Compound; Case; Functional; Remark; Result
initially unpassivated, dimerized silicon (100) in the buckled p(2×2) structure, after taking up 6.8 HBr per nm² by adsorption; 1.18 nm² supercell; HSE06//r²SCAN+rVV10; "a rebuilt layer, which a real surface needn't reach; r2SCAN+rVV10 missed its lab check on level shifts"; "HOMO level of the slab relative to vacuum -6.33 eV; absolute conduction band edge energy of the slab (vacuum scale) -4.31 eV"
a-SiO2 surface at a coverage of 4.1 Si-CH3 nm⁻²; etch step (*O)3Si(CH3) + HF(g) + NH3(g) → (*O)2SiF(CH3) + *OH + NH3(g) (HF breaking the Si-O back bond, with NH3 as the proton's relay), Si site, reactant r(Si-O) = 1.62, 1.64, 1.67 Å and r(Si-C) = 1.85 Å, rupture of the 1.62 Å bond, A_cell = 1.45 nm²; r²SCAN+rVV10; "may include the release of crowding strain; one patch of a glass that a learned potential made; one site of one small amorphous model"; "top of the slab's occupied states relative to vacuum at the end of the step, with any evolved gas removed -6.86 eV; bottom of the slab's unoccupied states relative to vacuum at the end of the step, with any evolved gas removed -1.12 eV; shift in the out-of-plane dipole per cell relative to the pre-step surface (positive toward vacuum, after reaction and loss of any volatile product) 0.04 e Å"
β-Si3N4(0001) (NH2: 6.0 nm⁻², NH: 6.0 nm⁻²); "etch step (*N)HfF3 + H2O(g) → *NH + HfF3(OH)(g) (H2O breaking the last Hf-N back bond; once the site has reacted with 2 HF; Hf in place of the reacting Si atom; the site also has a dative bond to *NH2), cell area 1.50 nm²"; r²SCAN+rVV10; -; "highest occupied level of the slab relative to the vacuum level before reaction -5.11 eV; slab LUMO energy vs. vacuum before the reaction step -0.99 eV; top of the slab's occupied states relative to vacuum at the end of the step, with any evolved gas removed -4.28 eV; bottom of the slab's unoccupied states relative to vacuum at the end of the step, with any evolved gas removed -0.55 eV"